Simulation summary

Formula, Case, Theory, Remark, Result
(CH3)2NNH2* → CH3N(CH2)NH2* + H* on Mo(110) precovered with 10.7 F/nm², periodic surface cell of 1.12 square nanometres, harmonic transition-state theory on r2SCAN+rVV10//rev-vdW-DF2, "the same calculation in rev-vdW-DF2 missed its lab check on clean surfaces' barriers; the layer rearranges into a higher form than its reference, and a lower one may exist; the layer has a lower arrangement that the search missed; the barrier may be too high, as the path starts above the reactants' lowest state; may be too fast, as any rise to the separated fragments isn't counted", log10 of the forward rate constant in s⁻¹ (200 °C) 6.4; log10 of the forward rate constant in s⁻¹ (300 °C) 7.5; log10 of the forward rate constant in s⁻¹ (400 °C) 8.4
bond cleavage in CH3OH* to yield CH3O* and H* on Ru(0001) with an acetylacetonate adlayer of 2.5 ligands nm⁻², "1.59 nm² cell, acac: acetylacetonate", harmonic transition-state theory on optB88-vdW//rev-vdW-DF2, the same calculation in rev-vdW-DF2 missed its lab check on clean surfaces' barriers, "log10 of the forward rate constant in s⁻¹ (200 °C) 7.5; log10 of the forward rate constant in s⁻¹ (300 °C) 8.6; log10 of the forward rate constant in s⁻¹ (400 °C) 9.4; log10 of the backward rate constant in s⁻¹ (300 °C, per site at unit coverages) 2.8"
the reaction Ta(NH2)I5* → TaI5* + NH2* on N-terminated ε-TaN(10-11), -, harmonic transition-state theory on optB88-vdW//rev-vdW-DF2, "the same calculation in rev-vdW-DF2 missed its lab check on barriers; the path may rise further; only an estimate, as no saddle converged; a reactant or product has no intact minimum", log10 of the forward rate constant in s⁻¹ (200 °C) 9.9; log10 of the forward rate constant in s⁻¹ (300 °C) 10.4; log10 of the forward rate constant in s⁻¹ (400 °C) 10.6
the reaction cyclo[CH2CH2CH2CH2CH]* → cyclo[CH2CH2CH2CHCH]* + H* on Al-terminated D023-ZrAl3(110), -, harmonic transition-state theory on optB88-vdW//rev-vdW-DF2, the same calculation in rev-vdW-DF2 missed its lab check on barriers, "log10 of the forward rate constant in s⁻¹ (200 °C) 3.0; log10 of the forward rate constant in s⁻¹ (300 °C) 4.7; log10 of the forward rate constant in s⁻¹ (400 °C) 5.9; log10 of the backward rate constant in s⁻¹ (300 °C, per site at unit coverages) 4.2"
reaction Hf(NH2)Cp2Cl2* → Hf(HCl)Cp2(NH)Cl* on Hf/N-terminated HfN(100), -, harmonic transition-state theory on RPBE//rev-vdW-DF2, "an adsorbate's ring lies on the surface, and has nearly left its metal; the path's real top is probably higher; only an estimate, as no saddle converged", log10 of the forward rate constant in s⁻¹ (200 °C) -13.3; log10 of the forward rate constant in s⁻¹ (300 °C) -8.7; log10 of the forward rate constant in s⁻¹ (400 °C) -5.5; log10 of the backward rate constant in s⁻¹ (300 °C) 5.6
"Al(CH3)2Cl_ad → Al(CH3)Cl_ad + CH3_ad on F-precovered Al3Ti(110) (Al-term., 15.0 F_ad/nm²)", periodic surface cell of 1.4 square nanometres, harmonic transition-state theory on RPBE//rev-vdW-DF2, "the surface itself rearranges; the layer rearranges into a higher form than its reference, and a lower one may exist; the layer has a lower arrangement that the search missed; the barrier may be too high, as the path starts above the reactants' lowest state; may include a further rebuilding of the surface; may be too fast, as any rise to the separated fragments isn't counted", log10 of the forward rate constant in s⁻¹ (200 °C) -4.2; log10 of the forward rate constant in s⁻¹ (300 °C) -1.3; log10 of the forward rate constant in s⁻¹ (400 °C) 0.7
Al(hfac)(CH3)* -> Al(CH3)* + hfac* on Rh(100), hfac: hexafluoroacetylacetonate, harmonic transition-state theory on r2SCAN+rVV10//rev-vdW-DF2, the same calculation in rev-vdW-DF2 missed its lab check on barriers, "log10 of the forward rate constant in s⁻¹ (200 °C) 0.9; log10 of the forward rate constant in s⁻¹ (300 °C) 3.1; log10 of the forward rate constant in s⁻¹ (400 °C) 4.7; log10 of the backward rate constant in s⁻¹ (300 °C, per site at unit coverages) 7.6"
reaction Al(iPr-amd)(C2H5)2* → Al(iPr-amd)(C2H5)* + C2H5* on Al-terminated Ni2Al3(10-11), "iPr-amd: N,N'-diisopropylacetamidinate", harmonic transition-state theory on r2SCAN+rVV10//rev-vdW-DF2, the same calculation in rev-vdW-DF2 missed its lab check on barriers, "log10 of the forward rate constant in s⁻¹ (200 °C) 2.4; log10 of the forward rate constant in s⁻¹ (300 °C) 4.3; log10 of the forward rate constant in s⁻¹ (400 °C) 5.6; log10 of the backward rate constant in s⁻¹ (300 °C, per site at unit coverages) -5.4; log10 of the reaction probability per collision from the gas (300 °C) -1.9"
hydrogen-transfer step HCOOH* + Me-amd* → HCOO* + HMe-amd* over Co(0001), "HMe-amd: N,N'-dimethylacetamidine, Me-amd: N,N'-dimethylacetamidinate", harmonic transition-state theory on optB88-vdW//rev-vdW-DF2, the same calculation in rev-vdW-DF2 missed its lab check on barriers, "log10 of the forward rate constant in s⁻¹ (200 °C, per site at unit coverages) 10.8; log10 of the forward rate constant in s⁻¹ (300 °C, per site at unit coverages) 11.1; log10 of the forward rate constant in s⁻¹ (400 °C, per site at unit coverages) 11.3; log10 of the backward rate constant in s⁻¹ (300 °C, per site at unit coverages) 9.1"
CHNH* → CNH* + H* on Pt(111), -, harmonic transition-state theory on optB88-vdW//rev-vdW-DF2, the same calculation in rev-vdW-DF2 missed its lab check on barriers, "log10 of the forward rate constant in s⁻¹ (200 °C) 2.7; log10 of the forward rate constant in s⁻¹ (300 °C) 4.6; log10 of the forward rate constant in s⁻¹ (400 °C) 5.9; log10 of the backward rate constant in s⁻¹ (300 °C, per site at unit coverages) 2.8"
SiClN(CH3)2* dissociation to SiN(CH3)2* + Cl* over Si-terminated HfSi(210) (lattice constants b < c < a), -, harmonic transition-state theory on RPBE//rev-vdW-DF2, -, "log10 of the forward rate constant in s⁻¹ (200 °C) 10.1; log10 of the forward rate constant in s⁻¹ (300 °C) 10.6; log10 of the forward rate constant in s⁻¹ (400 °C) 10.9; log10 of the backward rate constant in s⁻¹ (300 °C, per site at unit coverages) 8.0"
reaction Cu(cyclo[CH2CH2CHCHCH2CHCHCH])* → Cu* + cyclo[CH2CH2CHCHCH2CHCHCH]* on Al/Cu-terminated η2-CuAl(001) (axes b < c < a), -, harmonic transition-state theory on RPBE//rev-vdW-DF2, the saddle has no imaginary mode on a rigid slab, "log10 of the forward rate constant in s⁻¹ (200 °C) 7.0; log10 of the forward rate constant in s⁻¹ (300 °C) 7.7; log10 of the forward rate constant in s⁻¹ (400 °C) 8.2; log10 of the backward rate constant in s⁻¹ (300 °C, per site at unit coverages) 10.0"